First-principles data

## double perovskite NbLaCa2O6, +1% uniaxial strain along [001]
DFT (r2SCAN) results
maximum first-shell bond length around niobium: 2.022 Å
mean lateral strain ε_lat: -0.342 %